First-principles data

DFT-LDA run on hafnium tungsten vanadium oxide (HfWV2O8) in #65, collinear AFM, moments changing sign from one (110) plane to the next finished: net magnetic moment = 0.00 μB per atom
PBE0@PBE run on Ge4SSe2Te in Pm, +2% biaxial strain in the (001) plane finished: calculated smallest direct gap = 1.872 eV
revPBE run on WSSe, atomically thin sheet (remark: doubtful) finished: ionization potential = 5.71 eV
r2SCAN meta-GGA run on Ti2MoCN2 in #164, +1.6% axial strain in the [1-100] direction finished: mean transverse strain = -0.404 %
GGA-PBE run on CsKPb2I6 in P4/mmm finished: mean electron effective mass = 0.15 electron masses
MS2 run on Zn2SSe in P3m1 finished: mean electron effective mass = 0.16 electron masses
GGA-PBE run on tantalum niobium silicide (Ta2NbSi6) in #21 finished: density of states within about 0.2 eV of the Fermi level = 0.349 states/eV per atom
r2SCAN meta-GGA run on Sb2SeTe2, atomically thin sheet finished: mean electron effective mass = 0.15 electron masses
r2SCAN meta-GGA run on zinc indium manganese oxide (Zn4InMnO7) in #194 finished: largest spin moment on one atom = 3.760 μB
HSE06 hybrid DFT run on MoSn2S3Se3 in #8 finished: calculated smallest direct gap = 0.400 eV
DFT-LDA run on Ga2TeSe in P3m1 finished: formation energy = -0.40 eV per atom
AM05 run on B2 ruthenium monoaluminide in #221, (111)-plane biaxial strain: -1.5% finished: density of states within about 0.2 eV of the Fermi level = 0.751 states/eV per atom, mean Fermi velocity = 5.804 10⁵ m/s, energy relative to the unstrained cell = 8.528 meV/atom, mean in-plane stress, positive in tension = -7.209 GPa
GGA-PBE run on strontium nitride fluoride (Sr2NF) in #166 finished: shear modulus (Hill average) = 32.44 GPa, Young's modulus (Hill average) = 81.15 GPa, elastic constant C11 = 118.3 GPa, elastic constant C12 = 32.23 GPa, elastic constant C13 = 27.65 GPa
DFT-LDA run on Mg2HgS2Se in #156 finished: hole mass (harmonic mean over directions) = 0.248 m_e
MACE-MPA-0 (machine-learned potential) run on Rb2KNbO8 in I-42m finished: shear modulus (Hill average) = 15.67 GPa, Young's modulus (Hill average) = 41.21 GPa, elastic constant C11 = 70.75 GPa, elastic constant C12 = 26.21 GPa, elastic constant C13 = 24.57 GPa, elastic constant C33 = 48.31 GPa
GGA-PBE run on hafnium zirconium oxide (Hf3ZrO8) in #115 finished: volume = 11.3 Å³ per atom